DFT results

RPBE at r2SCAN's lattice predicts that the C-La pair (C_O–La_Zr) in monoclinic zirconia (defect charge 0, O site with CN = 4, C1 point symmetry) has a length of the defect's C-O bond of 1.400 Å.
RPBE at r2SCAN's lattice predicts that the C-La pair (C_O–La_Hf) in monoclinic hafnium oxide (space group No. 14) (defect charge -1, O site with CN = 4, C1 point symmetry) has a length of the defect's C-O bond of 1.577 Å.